1. hawleyite (CdS), interstitial Ni (Ni_i): r2SCAN with HSE06 band edges (remark: a lower state may be missing; such peaks were too low in GaN) peak photon energy emitted if electron capture by the +2 charge state is radiative 0.85 eV
2. 4H-SiC(0001):H (1 H per top Si), etch step (*C)3Si• + CF3I(g) → (*C)3SiI + CF3(g) (the dangling bond taking I from CF3I), periodic slab with a lateral area of 0.98 nm²: RPBE//r2SCAN+rVV10 (remark: not checked against measurements; on the hexagonally stacked one of this polytype's two terraces) reaction energy from separated reactants to separated products -0.52 eV, reaction energy from separated reactants to adsorbed products -0.51 eV, E_des of the gaseous product -0.01 eV
3. Co substituting for Ti at the coincidence interface of C54 TiSi2(001) with Ti-terminated TiN(111), substituting on the most compressed Ti site, one solute atom per 1.38 nm², matched at 7:19 surface cells, rotated by 4.2°, TiN strained by -3.1% and -3.6%, with a the shortest axis and c the longest: DFT-r2SCAN (remark: not checked against measurements; an idealized interface, with no sites tried inside the TiN; the host has moments that may be an artifact; the interface was relaxed in a higher electronic state) solute binding energy relative to a substitutional site in bulk TiSi2, negative if bound -0.46 eV
4. •N≡Ga3 dangling bond with an added F, near the interface of Al2SiO5 on GaN(0001), depth 1.2 Å in the GaN, N-polar (000-1) face against Al2SiO5, interface 2: DFT-HSE06 (remark: one site in one model) integrated spin density in charge state 0 0.00 μB, F–N bond length, the shortest bond of the F atom, in charge state 0 1.445 Å, IAO-based partial atomic charge on F at total charge 0 -0.20 e
5. amorphous In-Ga-Zn oxide (In:Ga:Zn = 3:1:1), In atom (with a share of the trapped electrons; neighbours O at 2.09, 2.12 and 2.22 Å; nearest metal Ga at 2.74 Å; 1.74 Å from the defect) at an O vacancy with one H 3.6 Å away (charge -1; as H on metal; the missing O was bonded to 3 In; the metals nearest to the vacant site are Ga at 1.7 Å, In at 1.7 Å, In at 2.3 Å, In at 3.1 Å and In at 3.1 Å): DFT-r2SCAN (remark: such values missed their lab check, which had only other elements; a learned potential made the glass; it may ionize in a larger cell; metals trap two of the electrons, and in HSE06 such forms are almost never as stable as charge +1; the sign means little, as η is near 1) C_Q (e²qQ/h) of ¹¹⁵In 294 MHz, quadrupole asymmetry parameter η 0.93
6. amorphous InGaZnO4 with 6.9 OH per nm², reaction O-H* + O-AlEt2* → (O)2AlEt* + C2H6 (later ligand exchange; following O-H* + AlEt3 → O-AlEt2* + C2H6; the grafted Al is bonded to one O and one OH of the surface), 1.16 nm² cell: RPBE//r2SCAN+rVV10 (remark: r2SCAN+rVV10 missed its lab check on barriers; one patch of a glass that a learned potential made; other bonds change too; the products lie above the transition state; the saddle covers only part of the step) activation energy (largest minimum-to-saddle rise) 1.21 eV
7. clean AlSb(110) surface, reaction PH3(g) → PH2* + H* (dissociative adsorption; PH2 goes to the Al atom and H to the Sb atom) at two bonded surface atoms (bare Al and bare Sb), 1.61 nm² slab cell: r2SCAN+rVV10 bond distance of the new P-Al bond in the product state 2.34 Å, bond distance of the new H-Sb bond in the product state 1.78 Å
8. shorted thin-film capacitor of wurtzite-structured Ga0.67Sc0.33N(0001) with Al-terminated RuAl(001) as top and bottom electrodes, abrupt-interface single-domain slab with 8 cation planes, minority cations forming ordered zigzag chains, film lattice imposed in plane on CsCl-type RuAl: r2SCAN+rVV10 (remark: the same calculation in HSE06 missed its lab check) electron Schottky barrier height with polarization pointing away from the interface 1.23 eV, electron Schottky barrier height with polarization pointing toward the interface 1.01 eV, hole Schottky barrier height with polarization pointing away from the interface 2.26 eV, Schottky barrier for holes ΦBp (P toward the contact) 2.47 eV
9. monoclinic ZrO2, F-Nb pair (F_O–Nb_Zr), charge 0, spin 1, on the O site with 3 Zr at a mean 2.09 Å, about C1 symmetry, nucleus: O with 3 Zr at 2.13 to 2.23 Å and 1 Nb at 2.20 Å, 2.2 Å from the atom with the most spin: DFT-HSE06 ¹⁷O principal hyperfine coupling constant (smallest in magnitude) 1.45 MHz, ¹⁷O A-tensor eigenvalue of intermediate magnitude -2.21 MHz, ¹⁷O HFC principal value Aii (greatest in magnitude) 4.70 MHz, core-polarization contribution to the ¹⁷O isotropic hyperfine coupling constant 1.32 MHz
10. Al(N(CH3)2)(EtCp) adsorbed on Al/Ru-terminated RuAl(110): rev-vdW-DF2 (remark: this method missed its lab check; an adsorbate's ring lies on the surface, and has nearly left its metal; some starts fell apart, so it may be short-lived) formation energy ΔEf with respect to solid aluminum and gaseous CH4, NH3 and H2 5.41 eV
11. InP (F-43m), In vacancy at the P core of the Lomer edge dislocation, Burgers vector 1/2⟨110⟩, line along ⟨110⟩, glide plane (001), core structure: 5/7 ring, one defect per 16.7 Å of line: HSE06 on r2SCAN geometries (remark: the same calculation in r2SCAN missed its lab check in Si; includes the potential of a charged line, which depends on the cell; the crystal between the cell's cores is strongly sheared; a neighbour fills the vacancy at the core or in the bulk) Eb to the dislocation (Eb > 0 attractive), EF − E_VBM = 0.44 eV 2.28 eV, Eb to the dislocation (Eb > 0 attractive), EF − E_VBM = 0.91 eV 2.28 eV
12. Mo2 N1 (I41/amd, No. 141), free-standing 0.21 nm thick (100) film, 1-atomic-layer slab: DFT-r2SCAN (remark: magnetic here, unlike the bulk, perhaps spuriously) highest atom-resolved magnetic moment 2.12 μB, min. on-site moment μ_min (negative if antiparallel to μ_max) -2.12 μB, net total of the atom-resolved magnetic moments (6-atom cell) 0.00 μB
13. rock-salt TaC, W-vacancy pair (W_Ta–V_Ta), ground-state configuration along the migration path: DFT-r2SCAN (remark: a rival form or path lies close; not checked against measurements) relaxation volume -3.8 Å³
14. Hf1 O4 Zr1 (Pc, No. 7), interstitial O (O_i), total magnetization (μB): 0 for q = 0, 1 for q = -1: DFT-r2SCAN (remark: a lower electronic state was found; one charge is never the lowest (negative U); from an extrapolated curve; such values missed their lab check) lattice relaxation energy in charge state -1, starting from the relaxed structure of charge state 0 3.54 eV, Huang–Rhys factor in charge state -1, starting from the geometry of charge state 0 86
15. the gas-phase ligand exchange IrH3F3 + SiH4 → IrH4F2 + SiH3F: ωB97M-V on a saddle from the learned potential OrbMol-v2 (remark: not checked against measurements; DFT didn't confirm this saddle; a species has a lower, rearranged form; strong spin-orbit coupling is left out; a species is a high-lying quartet, not what would really form) transition-state electronic energy relative to the separated reactants (quartet path, step 2 of 2) -38.7 kJ/mol
16. gaseous Ir(Me-amd)(C2H4), name: (N,N'-dimethylacetamidinato)(ethylene)iridium: binary-encounter-Bethe (BEB) theory on G0W0 levels//ωB97X-D3(BJ) (remark: not checked against measurements) 8 eV total electron ionisation (EI) cross-section 0.800 Å², 10 eV total electron ionisation (EI) cross-section 2.63 Å², 12 eV total electron ionisation (EI) cross-section 4.69 Å², 15 eV total electron ionisation (EI) cross-section 8.29 Å², 20 eV total electron ionisation (EI) cross-section 14.9 Å², 30 eV total electron ionisation (EI) cross-section 23.9 Å²
17. non-crystalline SnO2, reaction Sn-O + CH3OH → Sn-OCH3 + H-O of one molecule with one Sn-O bond, molecule-free starting geometry, one bond chosen for a low-lying saddle point: length 1.93 Å, target Sn attached to 5 O, departing O attached to 2 Sn at 141° relative to the bond: r2SCAN+rVV10 (remark: a learned potential made the glass) Bader charge on the attacked Sn atom 2.50 e, net Bader charge on the departing O -1.24 e
18. cubic Y2O3 (Ia-3, No. 206), interstitial Co (Co_i): DFT-r2SCAN (remark: a lower state may be missing) number of unpaired electrons per defect of charge +4 1, number of unpaired electrons per defect of charge +3 0.0, number of unpaired electrons per defect of charge +2 3, number of unpaired electrons per defect of charge +1 2, number of unpaired electrons per defect of charge -1 0.0, number of unpaired electrons per defect of charge -2 1
19. thulium-doped HfO2 in the polar Pca2_1 phase, Tm on 6.25% of cation sites with compensating V_O on 1.56% of O sites, zero external stress, single Hf30Tm2O63 SQS cell, concerted ferroelectric switching by O migration across the cation layers via Pbcm: DFT-r2SCAN (remark: the same calculation in r2SCAN+rVV10 missed its lab check; real films switch at far lower fields) forward intrinsic coercive field (maximum-slope estimate from the switching path) 19.7 MV/cm, intrinsic Ec from the steepest slope of the path (backward) 19.2 MV/cm
20. bare silicon (100) with p(2×2) dimer buckling, one impact of a neutral 25 eV F atom, normal incidence, aimed 0.1 Å from the topmost Si atom, impact parameters 0.10 Å to top-layer Si and 1.82 Å to Si lying 1.4 Å below the top, slab temperature 0 K, at maximum force on the projectile: r2SCAN molecular dynamics (remark: the pseudopotentials make the closest collision's repulsion too low; one trajectory, not a mean) internuclear distance between the projectile and the closest Si atom 1.03 Å, kinetic energy E_kin of the bombarding particle 2.53 eV
21. zinc blende Zn0.67Mg0.33O with uncompensated vacancies on 4.17% of the O sites, cell and ions relaxed to zero stress, single Zn32Mg16O46 SQS cell: DFT (LDA) (remark: not checked against measurements) energy difference from the wurtzite phase, E − E_wurtzite 24.9 meV per formula unit
22. cubic CdTe, Ru incorporated on the Cd sublattice (Ru_Cd), net spin moment: 3 μB for charge +1, 4 μB for charge 0, metastable defect configuration for charge +1: DD-r2SCAN (remark: a lower electronic state was found; such barriers missed their lab check, and real ones can be far lower) Eb,n (classical, CC diagram, q = +1 before capture) 1.21 eV
23. protonolysis reaction W(NH2)F5(g) + NH3(g) → W(NH2)2F4(g) + HF(g): transition-state theory with Eckart tunneling on ωB97M-V//ωB97X-D3(BJ) (ωB97X-V for some structures) (remark: this method missed its lab check on rates) log10 of the high-pressure-limit rate constant (cm³ molecule⁻¹ s⁻¹) at 100 °C -23.3, log10 of the high-pressure-limit rate constant (cm³ molecule⁻¹ s⁻¹) at 200 °C -21.4, log10 of the high-pressure-limit rate constant (cm³ molecule⁻¹ s⁻¹) at 300 °C -20.0, log10 of the high-pressure-limit rate constant (cm³ molecule⁻¹ s⁻¹) at 400 °C -19.1
24. reaction Si2H6* → 2 SiH3* on Si-terminated C54-TiSi2(111) precovered with 5.9 I per nm², simulation cell of 1.36 nm² in the surface plane: harmonic transition-state theory on r2SCAN+rVV10//rev-vdW-DF2 (remark: the same calculation in rev-vdW-DF2 missed its lab check on clean surfaces' barriers; the layer has a lower arrangement that the search missed; the saddle has no imaginary mode on a rigid slab; the surface itself rearranges; the layer rearranges into a higher form than its reference, and a lower one may exist) log10 of the rate constant of the forward reaction in s⁻¹ at 200 °C -3.5, log10 of the rate constant of the forward reaction in s⁻¹ at 300 °C -1.2, log10 of the rate constant of the forward reaction in s⁻¹ at 400 °C 0.4, log10(sr) at 300 °C, with sr the reactive sticking coefficient without blocking by the layer -13.8